{"formula": "m-ZrO₂", "case": "substitutional Tc impurity at the Zr site (Tc_Zr), net spin 1 μB at charge -4 and 0 μB at charge -5", "xc": "r2SCAN", "remark": "one charge is never the lowest (negative U)", "offset ΔQ of the potential energy curve minima for charge states -4 and -5 [amu^½ Å]": 1.82, "ΔR_max between charge states -4 and -5 [Å]": 0.13}
{"formula": "monoclinic HfO₂", "sg": "P2₁/c", "case": "H–vacancy defect pair (Hᵢ–Va_O), on the O site with 3 Hf neighbours at a mean 2.08 Å, net spin 0 μB at charge +1 and 1 μB at charge 0", "xc": "HISS", "remark": "one charge is never the lowest (negative U)", "offset ΔQ of the potential energy curve minima for charge states +1 and 0 [amu^½ Å]": 2.37, "ΔR_max between charge states +1 and 0 [Å]": 0.13}